[r2SCAN] ZrPtRuZn (#216): electronic DOS in a window of about ±0.2 eV centered on the Fermi energy = 0.121 states/eV per atom
[r2SCAN] Au3SnBiSb (Cmcm): electronic DOS in a window of about ±0.4 eV centered on the Fermi energy = 0.439 states/eV per atom, highest phonon frequency at q = 0 for the cell used in the calculation = 134.5 cm⁻¹
[HSE06] BeLi2Br4 (#121): formation enthalpy = -1.51 eV atom⁻¹
[PET-OMat-S (machine-learned potential)] MgHgSe2 (R3m): formation enthalpy = -0.71 eV atom⁻¹